Simulation summary

## BaP8 (100) (P-1), top layer P, then P
r2SCAN meta-GGA results
P surface-atom displacement along the outward normal, referenced to the slab center: -0.73 angstrom

## Ba3AsN (100) (C2/m), top layer BaAs, then 2 Ba
r2SCAN+rVV10 results
Ba surface-atom displacement along the outward normal, referenced to the slab center: 0.01 angstrom
As surface-atom displacement along the outward normal, referenced to the slab center: -0.43 angstrom

## scheelite-type WBaO4 (001) (I4_1/a), top layer 2 O, then BaW
r2SCAN meta-GGA results
O surface-atom displacement along the outward normal, referenced to the slab center: -0.12 angstrom

## IrYO5 (001) (C2/c), top layer half a plane of YO, then O
r2SCAN meta-GGA results
O surface-atom displacement along the outward normal, referenced to the slab center: 0.24 angstrom
Y surface-atom displacement along the outward normal, referenced to the slab center: -0.79 angstrom